Computed values

Formula	Symmetry	System	Functional	Remark	Result
AlBaGaTe4(100) slab	P4/nbm	-	RPBE	relaxed again to a volume 10% larger than its try's	adsorption energy of H by RPBE 1.30 eV
Ba3NaO6V	R-3c	-	r2SCAN	-	bulk modulus 95 GPa
N4Sc3Zr2	R-3m	temperature: 300	Boltzmann equation in PET-MAD, on a structure that the potential relaxed and DFT didn't	without scattering by electrons; metallic, and in good metals electrons carry most of the heat; the lattice part leaves out scattering by electrons, so may be too high	mean lattice thermal conductivity at 300 K by the Boltzmann equation in a learned potential 21.26 W/(m K); lattice thermal conductivity in its best direction at 300 K by the Boltzmann equation in a learned potential 26.61 W/(m K); lattice thermal conductivity in its worst direction at 300 K by the Boltzmann equation in a learned potential 10.57 W/(m K); ratio of the best direction's lattice thermal conductivity to the worst's at 300 K by the Boltzmann equation in a learned potential 2.52; mean lattice thermal conductivity with one isotope of each element at 300 K by the Boltzmann equation in a learned potential 22.36 W/(m K); lattice thermal conductivity along a at 300 K by the Boltzmann equation in a learned potential 26.61 W/(m K)
Ni2TaTe2	Pnma	-	r²SCAN+rVV10	-	density 9.30 g/cm³; energy above competing phases 3 meV/atom; cohesive energy 5.02 eV/atom; states at Fermi level 0.46 per eV per atom